DFT results

Within r2SCAN+rVV10, Rb3BiSe3 (R3m) is found to have a total magnetic moment per atom of 0.00 μB/atom.
Within DFT-r2SCAN, TiFeN2 (R-3m, #166) is found to have a largest atomic magnetic moment of 3.50 Bohr magnetons, a magnetic polarization J of 0.00 T, a magnitude of the spin polarization at the Fermi level of 0.00 % and a lowest energy among non-FM spin configurations, referenced to FM of -37 meV per magnetic atom.
IrBiSb (P21/c) was studied in r2SCAN+rVV10, where its E_f equals -0.26 eV/atom.
Within r2SCAN+rVV10, Sn3Pb7Au3Pt7Th7Lu3 (R3m, #160) is found to have a density ρ of 12.67 g cm⁻³, an energy relative to the most stable decomposition products of 9 meV atom⁻¹ and an E_coh of 5.78 eV/atom.
Within DFT-r2SCAN, the (111) surface plane of OsSeS (Pca21, #29) is found to have a surface energy of 1.54 J/m^2.
PtBaSi (Cmce, #64) was studied in DFT-r2SCAN, where its density ρ equals 7.46 g cm⁻³, its energy relative to the most stable decomposition products equals 68 meV atom⁻¹, its E_coh equals 5.14 eV/atom and its DOS at the Fermi level equals 0.71 per eV per atom.
Within the study of adsorption in HSE06 (starting from r2SCAN's structures), the (0001) surface plane of CuIr (R-3m, #166) is found to have a HSE06 ΔE_ads(H) of -0.43 eV, a CO adsorption energy (HSE06) of -0.84 eV and a HSE06 adsorption energy of H relative to that of CO of 0.41 eV.
Within r2SCAN+rVV10, the (010) surface plane of GaCsSe2-mC16 is found to have an IP of 4.72 eV.
Within DFT-r2SCAN, Ti3LiCN3 (Pmmm, #47) is found to have an E_f of -1.42 eV/atom.
cristobalite-like germanium(IV) selenide (I-42d, #122) was studied in r2SCAN+rVV10, where its atomic volume equals 27.0 Å³ per atom.
The (100) surface plane of perovskite lanthanum rhodium oxide was studied in DFT-PBEsol, where its work function φ equals 4.19 eV.
Within DFT-r2SCAN, a neutral O vacancy in Sr2GaTaO6 (I4/m) (O-rich) is found to have an E_f of 6.04 eV.
Within DFT-HSE06, BaTe (Pm-3m) is found to have a calculated electronic band gap of 1.45 eV.
PtGa (Pnma) (elements: metals) was studied in DFT-r2SCAN, where its lowest formation energy of an A_B + B_A antisite defect pair equals 2.81 eV.
Within PBE0, CaBiMgO6As (Pnma, #62) is found to have a calculated E_g^dir of 5.46 eV and a density ρ of 5.17 g cm⁻³.
Within DFT-r2SCAN, the (10-10) surface of TaNb2Re3 (P-3m1) is found to have a work function φ of 3.99 eV.
Within PBEsol, with faces that a learned potential relaxed and DFT didn't, Mn8KO16 (P4/n, #85) is found to have a 5 nm particle formation energy from slabs optimized with a machine learning potential rather than DFT of -1.741 eV/atom.
Within r2SCAN+rVV10, ZnNa2Si2P4 (P-4m2, #115) is found to have an atomic volume of 18.8 Å³ per atom.
Within DFT-r2SCAN, W3Nb6CsSi18N36 (P-6m2, #187) is found to have an E_f of -1.15 eV/atom.
Cs3Al2SbTe3 (C2) was studied in HSE06+D3, where its total magnetic moment per atom equals 0.00 μB/atom.
Within DFT-r2SCAN, the (0001) surface plane of Ga2In3CsO8 (R-3m, #166) (remark: may be polar) is found to have a surface energy of 1.94 J/m^2.
Within r2SCAN+U+rVV10, Cu2In2O5 (Pna21) is found to have a largest atomic magnetic moment of 0.68 Bohr magnetons, a magnetic polarization J of 0.00 T and a lowest energy among non-FM spin configurations, referenced to FM of -1 meV per magnetic atom.
Sb4SiTe7 (P-3m1, #164) was studied in r2SCAN+D4, where its atomic volume equals 31.5 Å³ per atom.
Within DFT-r2SCAN, PdSbSe (P213, #198) is found to have a total magnetic moment per atom of 0.00 μB/atom.